Compound	Symmetry	Method	Unscreened Drude ħω_p [eV]	Minimum unscreened ħω_p over polarizations [eV]	Plasmonic figure of merit −ε′/ε″ at 633 nm	Solar absorptance of an opaque sample [%]	Luminous transmittance of a 10 nm thick film [%]	Hyperbolic bandwidth [eV]
RhNiCo6	P-6m2, No. 187	r2SCAN meta-GGA	5.52	5.39	0.26	31	11	0.00